Calculated properties

intermetallic PdAgZn₂ (Fm-3m, #225) by r2SCAN => cell parameter a 6.166 Å, crystal density 9.775 g cm⁻³, ⟨dNN⟩ 2.670 Å, shortest interatomic distance d_min 2.670 Å
intermetallic Co₃Pd₅ (P4/mmm, #123) by PBEsol => cell parameter a 2.669 Å, lattice parameter c 14.78 Å
intermetallic NbNi₂ (Fd-3m, #227), substitutional Hf on the Nb site (Hf_Nb), 1 of 8 replaced by PBEsol => cell parameter a 6.720 Å, avg. dopant–NN distance (16 neighbors) 2.837 Å, ΔV/V (per-atom volumes) 0.846 %
rubidium platinum selenide RbPt₂Se₃ (R-3m, #166), substitutional P on the Se site (P_Se), 1 of 12 replaced by r2SCAN => cell parameter a 7.440 Å, lattice parameter c 20.36 Å, avg. dopant–NN distance (3 neighbors) 2.301 Å, ΔV/V (per-atom volumes) -0.227 %